Carbon replacing boron (C$_{B}$) in CaBSi (P-6m2) (8.33% C) was studied in PBEsol, where its density of states within about 0.4 eV of the Fermi level equals 0.306 states/eV per atom. Within optB86b-vdW, a neutral tellurium vacancy (V$_{Te}$) in TaMoSe$_{3}$Te (Pmm2) (24-atom cell) (remark: doubtful: the cells may differ in a second way, such as a distortion that only some of them made, so their differences needn't come from the stated change) is found to have a density of states within about 0.4 eV of the Fermi level of 0.513 states/eV per atom.